Nb₃W in Pm-3n, cubic; PET-OMat-S (machine-learned potential); lowest q = 0 optical phonon frequency ν_opt (minus sign if imaginary): 105.7 cm^-1
LuHCl in R-3m, rhombohedral; rVV10; lowest q = 0 optical phonon frequency ν_opt (minus sign if imaginary): 63.05 cm^-1
V₄MoC₄ in I4/m, tetragonal; GGA-PBEsol; lowest q = 0 optical phonon frequency ν_opt (minus sign if imaginary): 146.6 cm^-1
tungsten hemicarbide (W₂C) in R-3m, rhombohedral; PET-OMAD-S (machine-learned potential); lowest q = 0 optical phonon frequency ν_opt (minus sign if imaginary): 129.4 cm^-1
Y2ScInN4 in I4/mmm; PET-OMAD-S (machine-learned potential); lowest q = 0 optical phonon frequency ν_opt (minus sign if imaginary): 107.3 cm^-1
auric bromide (AuBr₃) in R-3m, rhombohedral; GGA-PBEsol; lowest q = 0 optical phonon frequency ν_opt (minus sign if imaginary): -50.40 cm^-1
VPd₂Cu in P4/mmm, tetragonal; GGA-PBEsol; lowest q = 0 optical phonon frequency ν_opt (minus sign if imaginary): 108.8 cm^-1; basal-plane ρe-ph at 300 K: 20.23 μΩ·cm; phonon resistivity ρph parallel to c at T = 300 K: 23.66 μΩ·cm; electron MFP at 300 K: 4.707 nm
Sn2TiS2Se4 in P-3m1; r2SCAN+D3(BJ); lowest q = 0 optical phonon frequency ν_opt (minus sign if imaginary): -57.76 cm^-1